With DFT (PBE), we obtain for BaSrSbVO6 (Pm) a mean bond length at the Ba site for 7-fold coordination of 2.731 Å and a mean bond length at the Sr site for 7-fold coordination of 2.696 Å.